According to r²SCAN+rVV10, In2SbAs (P-4m2) has an interband ε2 (0.5 eV) of 2.9, an interband ε2 (0.75 eV) of 2.9, an interband ε2 (1 eV) of 3.0, an interband ε2 (1.25 eV) of 3.4, an interband ε2 (1.5 eV) of 4.7 and an interband ε2 (2 eV) of 10.
At the r²SCAN level, AlAgMg (Amm2) shows an interband ε2 (3 eV) of 9.4 and an interband ε2 (5 eV) of 2.4.
According to r²SCAN, Al₃Zn₂Mg (Immm) has an interband ε2 (0.5 eV) of 64, an interband ε2 (0.75 eV) of 57, an interband ε2 (1 eV) of 51, an interband ε2 (1.25 eV) of 49, an interband ε2 (1.5 eV) of 50 and an interband ε2 (2 eV) of 47.
According to r²SCAN, Pb₂TcTh₆ (P6̄2m) has an interband ε2 (3 eV) of 16 and an interband ε2 (5 eV) of 8.3.
At the r²SCAN level, Cu₃NiY₂Ge₄ (P4̄m2) shows an interband ε2 (0.5 eV) of 65, an interband ε2 (0.75 eV) of 38, an interband ε2 (1 eV) of 25, an interband ε2 (1.25 eV) of 19, an interband ε2 (1.5 eV) of 19 and an interband ε2 (2 eV) of 16.
At the r²SCAN level, Ga₃Pt₂Mg₃ (Cmcm) shows an interband ε2 (3 eV) of 9.0 and an interband ε2 (5 eV) of 5.0.
At the r²SCAN level, AlAgY₂ (Fm3̄m) shows an interband ε2 (3 eV) of 10 and an interband ε2 (5 eV) of 3.7.
According to r²SCAN, Zn₂Sr₃Ba₂ (Cmmm) has an interband ε2 (0.5 eV) of 45, an interband ε2 (0.75 eV) of 31, an interband ε2 (1 eV) of 24, an interband ε2 (1.25 eV) of 18, an interband ε2 (1.5 eV) of 15 and an interband ε2 (2 eV) of 7.3.
At the r²SCAN level, IrMgSb (F4̄3m) shows an interband ε2 (0.5 eV) of 18, an interband ε2 (0.75 eV) of 21, an interband ε2 (1 eV) of 22, an interband ε2 (1.25 eV) of 11, an interband ε2 (1.5 eV) of 6.0 and an interband ε2 (2 eV) of 8.4.
At the r²SCAN level, Hf₁₀Si₇ (P3̄1m) shows an interband ε2 (3 eV) of 14 and an interband ε2 (5 eV) of 11.
According to r²SCAN, Ni₇SbP₂ (I4/mmm) has an interband ε2 (3 eV) of 10 and an interband ε2 (5 eV) of 6.7.
According to r²SCAN, Mg7Ni2Cu2 (C2/m) has an interband ε2 (0.5 eV) of 116, an interband ε2 (0.75 eV) of 47, an interband ε2 (1 eV) of 34, an interband ε2 (1.25 eV) of 31, an interband ε2 (1.5 eV) of 28 and an interband ε2 (2 eV) of 21.
At the r²SCAN level, GaMoCo₂ (P4/mmm) shows an interband ε2 (3 eV) of 25 and an interband ε2 (5 eV) of 11.
At the r²SCAN level, Sc5In2 (R-3m) shows an interband ε2 (0.5 eV) of 57, an interband ε2 (0.75 eV) of 39, an interband ε2 (1 eV) of 31, an interband ε2 (1.25 eV) of 25, an interband ε2 (1.5 eV) of 22 and an interband ε2 (2 eV) of 20.
According to r²SCAN, RhLaN (P4₂/mmc) has an interband ε2 (0.5 eV) of 17, an interband ε2 (0.75 eV) of 29, an interband ε2 (1 eV) of 22, an interband ε2 (1.25 eV) of 17, an interband ε2 (1.5 eV) of 19 and an interband ε2 (2 eV) of 17.
According to r²SCAN, IrZrSi (P6̄2m) has an interband ε2 (0.5 eV) of 17, an interband ε2 (0.75 eV) of 36, an interband ε2 (1 eV) of 25, an interband ε2 (1.25 eV) of 20, an interband ε2 (1.5 eV) of 19 and an interband ε2 (2 eV) of 21.
According to r²SCAN+rVV10, Y₈SbAs₃Te₄ (R3̄m) has an interband ε2 (3 eV) of 7.4 and an interband ε2 (5 eV) of 10.
At the r²SCAN level, In₂Ag₃Ba (P6/mmm) shows an interband ε2 (0.5 eV) of 78, an interband ε2 (0.75 eV) of 33, an interband ε2 (1 eV) of 22, an interband ε2 (1.25 eV) of 23, an interband ε2 (1.5 eV) of 19 and an interband ε2 (2 eV) of 18.
According to r²SCAN, SnAg₂La (P6₃/mmc) has an interband ε2 (0.5 eV) of 45, an interband ε2 (0.75 eV) of 32, an interband ε2 (1 eV) of 23, an interband ε2 (1.25 eV) of 12, an interband ε2 (1.5 eV) of 13 and an interband ε2 (2 eV) of 18.
According to r²SCAN, Y3Au2Zn2Si4 (Immm) has an interband ε2 (3 eV) of 15 and an interband ε2 (5 eV) of 10.
According to r²SCAN, BaIrZn3 (P4/nmm) has an interband ε2 (0.5 eV) of 5.9, an interband ε2 (0.75 eV) of 5.4, an interband ε2 (1 eV) of 4.2, an interband ε2 (1.25 eV) of 4.5, an interband ε2 (1.5 eV) of 4.0 and an interband ε2 (2 eV) of 4.2.
At the r²SCAN level, Ga₄Cu₂Zr₃ (C2/m) shows an interband ε2 (0.5 eV) of 46, an interband ε2 (0.75 eV) of 33, an interband ε2 (1 eV) of 28, an interband ε2 (1.25 eV) of 24, an interband ε2 (1.5 eV) of 20 and an interband ε2 (2 eV) of 16.
According to r²SCAN, RhLa₂Si (P2₁/m) has an interband ε2 (3 eV) of 14 and an interband ε2 (5 eV) of 8.4.
At the r²SCAN level, Sc3PtAl3Ge2 (P-62m) shows an interband ε2 (3 eV) of 14 and an interband ε2 (5 eV) of 9.6.